transition-state theory on rev-vdW-DF2//r²SCAN+rVV10 predicts that the reaction AlMe3 → AlMe2* + Me* (dissociative adsorption) on bare Al(111) (1.10 nm² cell) (remark: r2SCAN+rVV10 missed its lab check on barriers) has a log10 r (r in s⁻¹ per free site), from the gas phase at 1 Torr and 200 °C of 4.4, a log10 r (r in s⁻¹ per free site), from the gas phase at 1 Torr and 300 °C of 3.7, a log10 r (r in s⁻¹ per free site), from the gas phase at 1 Torr and 400 °C of 3.2, a log10(k/s⁻¹) from the adsorbed state at 100 °C of 10.0, a log10(k/s⁻¹) from the adsorbed state at 200 °C of 10.6 and a log10(k/s⁻¹) from the adsorbed state at 300 °C of 10.9.

transition-state theory on RPBE with r²SCAN+rVV10's prefactor gives a single Ni adatom at a B step (with a triangular microfacet) of Ag(111) (remark: the same calculation in r2SCAN+rVV10 missed its lab check on barriers) a jump rate per path over the step edge to the lower terrace at 25 °C of 160000 s⁻¹, a jump rate per path over the step edge to the lower terrace at 100 °C of 4.3e+06 s⁻¹, a jump rate per path over the step edge to the lower terrace at 250 °C of 1.9e+08 s⁻¹ and a jump rate per path over the step edge to the lower terrace at 400 °C of 1.5e+09 s⁻¹.

DD-PBE0 on HSE06 geometries predicts that the (Sn_Ga + Mg_Ga) complex in monoclinic Ga2O3 (charge +1, spin 1/2, on the Ga site with 6 O at a mean 2.00 Å and the Ga site with 6 O at a mean 2.00 Å, about C1 symmetry, nucleus: Sn with 6 O at 1.99 to 2.11 Å, part of the defect, 4.82 Å from the atom with the most spin) has a spin density integrated over the atom's Voronoi cell of 0.000 electrons.

optB86b-vdW predicts that a bilayer of α-In2Se3-type In2S3 (fourfold side down) on α-In2Se3-type In2S3 (fourfold side up) in AcBbA BcCaB stacking (at +2% biaxial strain, sites lettered from the bottom, anions in capitals) (remark: not checked against measurements; a layer's own planes slip at some shifts, so it may keep its form only by symmetry) has a vertical separation between the closest atomic planes of neighboring layers of 2.914 Å, a ΔV (top vacuum − bottom vacuum) of 28.7 mV, a wavenumber of the rigid-layer shear mode of 15.9 cm-1, a rigid-layer breathing mode frequency of 25.9 cm-1 and a V_top − V_bottom (mean electrostatic potential at each layer's atoms) of 28.4 mV.

DFT-r2SCAN gives the Pd_Hf defect in ordered Hf0.5Zr0.5O2 [P2_1, #4] (an ordered alloy) (remark: this charge state isn't settled) a Bader charge of the Pd atom in charge state +2 of 1.47 e and a Bader charge of the Pd atom in charge state -2 of 0.94 e.

DFT-HSE06 gives Nb on C's site in C [Fd-3m] (charge -1, spin 1, about Td symmetry, nucleus: C with 4 C at 1.53 to 1.55 Å, 4.38 Å from the atom with the most spin, mean of 12 alike) a ¹³C hyperfine A-tensor eigenvalue closest to zero of 1.86 MHz, a middle principal component of the carbon-13 HFC tensor (ordered by magnitude) of 1.90 MHz, an A(¹³C) principal value (largest in magnitude) of 2.54 MHz and a core polarisation term of the ¹³C isotropic HFCC of 0.05 MHz.

r²SCAN+rVV10 predicts that the band of the torsion of OH bonded to Hf (one mode per cell) at the reacting site before the step Hf-O-H* + SiMe3(NMe2) → Hf-O-SiMe3* + HNMe2 (earlier: HfCl4 binds at O-H and loses Cl as HCl, then H2O replaces the grafted group's Cl with OH, releasing HCl (three times)) on low-cristobalite SiO2(101) (single-silanol coverage: 4.9 nm⁻²) (1.6 nm² cell) (remark: such values missed their lab check in r2SCAN+rVV10; less sure, as it couples to atoms that were held) has a harmonic frequency ω of 448 cm-1 and a harmonic band position after H → D exchange of 344 cm-1.

DFT-r2SCAN predicts that the recoil ejection of B from the surface of isolated h-BN monolayer (kick along the outward normal to the B atom, which has 3 B-N bonds to the surface and is outermost, 4.06 nm² cell at 0 K) has a mean B–N anchoring bond length, pre-kick of 1.44 Å, a pre-recoil Bader charge Q_B of the B that receives the kick of 2.22 e and an average Bader charge on the bonded N neighbours prior to recoil of -2.22 e.

ωB97X-D3(BJ) predicts that the reactant complex of the gas-phase abstraction Ru(MeCp)2 + NH2 → Ru(cyclo[C(CH2)CHCHCHCH])(MeCp) + NH3 (doublet) has a S − ΣS(free reactants) at 298 K, 1 bar of -100.2 J/(mol K), a net charge of the first reactant fragment from Hirshfeld population analysis of 0.02 e and a fragment spin population of reactant 1 of 0.01.

DFT-r2SCAN gives an isolated 0.78 nm thick (101) slab of tetragonal tantalum silicide Ta2Si [I4/mcm, #140] (12 atomic layers, both faces Ta-terminated and cut 0.34 Å above the next Si layer) a N(E_F) of 0.753 states/(eV atom).

DFT-PBEsol predicts that the band of the Ge-Cl stretch of Cl bonded to Ge (one mode per cell) at the reacting site after the step MoO2Cl2 → MoO2Cl* + Cl* on bare buckled-dimer Ge(100)-p(2×2) surface (1.3 nm² cell) (remark: the product may have lower forms) has a mean bond distance of the stretching bonds of 2.196 Å.

DFT-HSE06 predicts that the (Zr_Al + Ti_Al) complex in wurtzite AlN (charge -1, spin 1/2, about Cs symmetry, nucleus: Zr with 5 N at 2.09 to 2.59 Å, part of the defect and with the most spin) (remark: hardly checked against measurements for such a metal; the ground state is unsure; much of the isotropic part may be the PAW potential's error; the isotropic part is numerically unsure by about 3 MHz; the orbital term is left out, and may be large; the isotropic part lacks core polarization) has a zirconium-91 principal hyperfine coupling (smallest in magnitude) of 26.3 MHz, an intermediate-magnitude principal value of the ⁹¹Zr hyperfine tensor of 31.1 MHz and a ⁹¹Zr hyperfine interaction tensor eigenvalue of greatest magnitude of 45.9 MHz.

rev-vdW-DF2 gives atomic H adsorbed on Al-terminated RuAl(100) precovered with 1.9 dmbd per nm² (1.61 nm² cell, dmbd: 2,3-dimethylbutadiene) (remark: this method missed its lab check on clean surfaces; the clean surface's cell may differ in width) a shift in adsorption energy vs. the clean surface (positive if weaker) of -0.10 eV.

DD-PBE0 on HSE06 geometries predicts that the Ni_Si defect in zincblende Si0.5Ge0.5 [F-43m, #216] (an ordered alloy, charge -2, spin 1, about C3v symmetry, nucleus: Si with 4 Ge at 2.38 to 2.41 Å, 4.02 Å from the atom with the most spin, mean of 3 alike) has a spin density integrated over the atom's Voronoi cell of 0.005 electrons.

r²SCAN+rVV10 gives a C atom (in C7H12HfNO; bonded to H, 2 C and Hf; one of 5 alike) of the adsorbed product of the step O-Hf(C5H5)(NMe2)2* + H2O → O-Hf(C5H5)(NMe2)(OH)* + HNMe2 (earlier: HfCp(NMe2)3 binds at O-H and loses NMe2 as HNMe2) on amorphous Ta2O5 with 4.7 OH per nm² (coverage 0.79 per nm²) (remark: one small patch, and a learned potential made the glass; the surface is metastable, as it has a lower form; the product may have lower forms) a d_C-H of 1.08 Å, a shortest C–C bond length of 1.41 Å, a longest C-C bond distance of 1.42 Å, a d_C-Hf of 2.49 Å and a height relative to the topmost heavy atom of the surface before adsorption of 0.4 Å.

DD-PBE0 on HSE06 geometries gives B on C's site next to P on C's site in 4H-SiC [P63mc] (4H polytype, charge +1, spin 1/2, on the quasi-cubic site of C and the quasi-cubic site of C, about C1 symmetry, nucleus: C with 4 Si at 1.85 to 1.90 Å, 3.1 Å from the atom with the most spin) an isotropic HFCC for ¹³C of 4.85 MHz, an anisotropic ¹³C HFC A_aniso (A∥ = A_iso + 2A_aniso) of 4.18 MHz and a spin density integrated over the atom's Voronoi cell of 0.036 electrons.

PBEsol on HSE06 geometries predicts that the (W_Hf + Sc_Hf) complex in baddeleyite-type HfO2 (charge +2, spin 1/2, about C1 symmetry, nucleus: W with 7 O at 1.85 to 2.25 Å, part of the defect, 3.66 Å from the atom with the most spin) has a spin density integrated over the atom's Voronoi cell of -0.004 electrons.

r²SCAN ΔSCF predicts that an O atom (of a hydroxyl; neighbours Ga at 2.05 Å (which has 6 O), In at 2.26 Å (5 O), In at 2.34 Å (6 O); H at 0.991 Å; 0.99 Å from the defect) at interstitial H (charge +1; as a hydroxyl; nearest metals Ga at 2.7 Å, In at 2.7 Å, In at 2.8 Å, In at 2.9 Å and In at 3.0 Å) in amorphous In-Ga-Zn oxide (In:Ga:Zn = 4:1:1) (remark: a learned potential made the glass; includes a lasting rearrangement of the glass; without the cell's charged background, about 0.2 eV higher per unit of positive charge) has an O 1s chemical shift in binding energy, referenced to the average of all O sites in the defect-free film of 1.69 eV.

HSE06 on r²SCAN geometries predicts that an O atom (bonded to 4 In; 2.83 Å from the defect) at an O vacancy holding two H (charge +2; as one H on metal and a hydroxyl; the missing O was bonded to 4 In; nearest metals In at 2.0 Å, In at 2.3 Å, In at 2.4 Å, In at 2.9 Å and In at 4.0 Å) in amorphous In2O3 (remark: such values missed their lab check; a learned potential made the glass) has a ¹⁷O quadrupolar coupling constant C_Q of -2.37 MHz.

DFT-PBEsol predicts that the band of the symmetric C-H stretch of CH3 bonded to Si (one mode per cell) at the reacting site after the step SiH3CH3(g) → SiH3* + CH3* (at two bonded surface atoms (bare Si and bare Si)) on otherwise H-covered Si(110) (1.3 nm² cell) (remark: not checked against measurements; the product may have lower forms; rough, from few k-points) has an I_IR per cell (in-plane, x + y) of 6.1 km/mol.

transition-state theory with Eckart tunneling on r²SCAN-D4//ωB97X-D3(BJ) gives Ga(CH3)(OH)2 + H2O → Ga(OH)3 + CH4 (gas-phase protonolysis) (remark: the same calculation in ωB97M-V missed its lab check on rates) a log10 k at 100 °C (high-pressure limit, k in cm³ molecule⁻¹ s⁻¹) of -20.7, a log10 k at 200 °C (high-pressure limit, k in cm³ molecule⁻¹ s⁻¹) of -19.2, a log10 k at 300 °C (high-pressure limit, k in cm³ molecule⁻¹ s⁻¹) of -18.2 and a log10 k at 400 °C (high-pressure limit, k in cm³ molecule⁻¹ s⁻¹) of -17.4.

rev-vdW-DF2 gives HI adsorbed on the I-precovered Al-terminated θ-CuAl2(001) surface (6.8 I atoms/nm²) (1.46 nm² cell) (remark: this method missed its lab check on clean surfaces; an adsorbed state may be short-lived) a shift in adsorption energy vs. the clean surface (positive if weaker) of 0.08 eV.

PBEsol ΔSCF on r²SCAN+rVV10 geometries predicts that an O atom (bonded to C and Sn) of intact adsorbed Sn(OMe)4 on bare Cu(111) surface (coverage 1.14 per nm²) (remark: its lab check passed, but had no case like this; partly dissociated, with a bond stretched by over 18%; a charge-transfer final state, so the main line may lie higher) has an O 1s core-level binding energy (CLBE, Fermi-level reference, aligned to one measured peak) of 530.85 eV.

DFT-r2SCAN predicts that N-for-O substitution in amorphous HfO2 and amorphous SiO2 sandwiched between TiN(001) electrodes with 1.7 extra O per nm² (9.2 Å from the electrode's outer plane at interface 2 (with the amorphous SiO2) and 1.6 Å from the boundary between the oxides, in the amorphous SiO2, at a site bonded to 2 Si, 8.6×10¹³ per cm²) (remark: one site in one model; includes a wider rearrangement of the stack; a lone defect's would differ; not checked against measurements) has a defect formation energy for electrons exchanged with the electrode Fermi level, with respect to N2 and O2 molecules of 2.16 eV.

HSE06 on r²SCAN geometries predicts that an In atom (bonded to 5 O; 3.31 Å from the defect) at an O vacancy (charge 0; the missing O was bonded to 3 Ga; nearest metals Ga at 1.6 Å, Ga at 2.0 Å, Ga at 2.1 Å, In at 3.3 Å and Ga at 3.4 Å) in In-Ga-O in the amorphous phase (In:Ga at. ratio 1:2) (remark: such values missed their lab check, which had only other elements; a learned potential made the glass; includes a lasting rearrangement of the glass) has a ¹¹⁵In NQCC (C_Q) of 350 MHz.

DFT-r2SCAN predicts that Hf on La's site in hexagonal La2O3 [P-3m1] (net spin 1 μB at charge 0 and 0 μB at charge -1, in a metastable form at charge 0) (remark: one charge is never the lowest (negative U); the host also self-traps holes; such energies were too low in their lab check) has a vertical optical emission energy, defect to valence band, charge -1 before capture of 3.40 eV.

r²SCAN on HSE06 geometries predicts that Rh on Sn's site in rutile SnO2 [P42/mnm] (charge 0, spin 1/2, about D2h symmetry, nucleus: Rh with 6 O at 1.97 to 2.01 Å, part of the defect and with the most spin) (remark: transition-metal guests' couplings missed their lab check; the orbital term is left out, and may be large) has a ¹⁰³Rh isotropic hyperfine coupling constant A_iso of 41.7 MHz and an anisotropic ¹⁰³Rh hyperfine constant b (A∥ = a + 2b) of 19.8 MHz.

DFT-PBEsol predicts that (Ba, Hf) co-substituted perovskite SrTiO3 (1 Ba on Sr sites and 1 Hf on Ti sites per 8 formula units) (one quasi-random cell, stress-free, space group R3, pseudocubic axes a ≤ b ≤ c) (remark: not checked against measurements; omits the quantum motion that keeps real SrTiO3 non-polar; includes local shifts around the defects) has a mean Ti polar displacement ⟨u_a⟩ of 0.075 Å, a mean polar off-centring of titanium along the b axis of 0.075 Å and an average polar displacement of Ti along c of 0.075 Å.

DFT-r2SCAN predicts that an O atom (bonded to 3 In and 1 Zn; 3.22 Å from the defect) at an O vacancy holding one H (charge +1; as H on metal; the missing O was bonded to 4 In; nearest metals In at 1.9 Å, In at 2.1 Å, In at 2.4 Å, In at 2.6 Å and In at 3.3 Å) in In-Zn-O in the amorphous phase (In:Zn at. ratio 2:1) (remark: such values missed their lab check; a learned potential made the glass) has a ¹⁷O quadrupolar coupling constant C_Q of 2.75 MHz and a quadrupolar asymmetry parameter η_Q of 0.56.

PBE0-D3(BJ)/SMD//B3LYP-D4 gives the aqueous cleavage of the Si-Si bond of SiH2(SiH3)-SiH3 (a cluster model of silicon) by F⁻ (2 further explicit waters, etchant at 1 mol/L, associative path) (remark: this method missed its lab check; rough, as its top isn't a saddle) a Gibbs free energy barrier at 25 °C (largest rise from the reactants or any preceding minimum) of 94.9 kJ mol⁻¹ and a log10 of the Eyring rate constant per bond (s⁻¹) at 25 °C and 1 M etchant of -3.8.

binary-encounter-Bethe (BEB) theory on G0W0 levels//ωB97X-D3(BJ) predicts that gaseous Ga(NH2)2 (name: diamidogallium) (remark: not checked against measurements) has an electron-impact total ionization cross section (TICS) at 50 eV of 8.54 Å², an electron-impact total ionization cross section (TICS) at 70 eV of 9.03 Å², an electron-impact total ionization cross section (TICS) at 100 eV of 8.86 Å², an electron-impact total ionization cross section (TICS) at 200 eV of 7.31 Å², an electron-impact total ionization cross section (TICS) at 500 eV of 4.58 Å² and an electron-impact total ionization cross section (TICS) at 1000 eV of 2.89 Å².

DFT-r2SCAN gives a single indium vacancy near the interface of fully strained In0.5Ga0.5As on (001)-oriented InP (8.1 Å into the In0.5Ga0.5As from interface 1, at a site bonded to 4 As) (remark: one site in one model; one charge is only metastable; the same calculation in HSE06 missed its lab check) a Fermi level position above the In0.5Ga0.5As VBM where the stable charge state changes between -2 and -3 of 0.41 eV.